(201)-oriented tetragonal HfNi<sub>4</sub>Si<sub>2</sub> surface (P4<sub>2</sub>/mnm), ISPIN = 1; r2SCAN meta-GGA; surface formation energy: 2.28 J m⁻²
(100)-oriented monoclinic Al<sub>7</sub>Sb<sub>2</sub>Te<sub>8</sub> surface (C2); r2SCAN+rVV10 (remark: perhaps lowered by a distortion); surface formation energy: 0.70 J m⁻²